crystal, space group, functional, remark, formation energy from the elements [eV per atom]
Ni₅PdPt₄, P4/mmm, vdW-DF2, doubtful: it includes the strain energy of another functional's geometry, 0.0
AuIrMg₄RhRu, P2/m, optB88-vdW, doubtful: it includes the strain energy of another functional's geometry, -0.4
TaCu5, P4/mmm, optPBE-vdW, doubtful: it includes the strain energy of another functional's geometry, 0.1
CdFrP, P4/nmm, PET-MAD-S 1.6 (machine-learned potential), -, -0.4
Al₂Co₃Mo, P4/mmm, BLYP, doubtful: it includes the strain energy of another functional's geometry, -0.3
AsFr₈Hg₂P₃, Pm, HSE06, -, -0.3
Sc4C3, I-43d, AM05, doubtful: it includes the strain energy of another functional's geometry, -0.6
MoV₆W₅, Immm, BEEF-vdW, doubtful: it includes the strain energy of another functional's geometry, -0.1
Al₃GaGe₄Mn₄, I4mm, HSE06, doubtful, -0.1
YIrSi3, I4mm, MS-PBEl, doubtful: it includes the strain energy of another functional's geometry, -0.7
AlAs₂In₄Sb₃, Imm2, PET-MAD-S 1.6 (machine-learned potential), -, -0.3
Y3ScAl2N6, C2/m, PBEsol, -, -1.5